Calculated properties

* CsGaO2 in Cmmm: r2SCAN, of the electrons alone, at long wavelengths optical index n 1.682, optical birefringence 0.037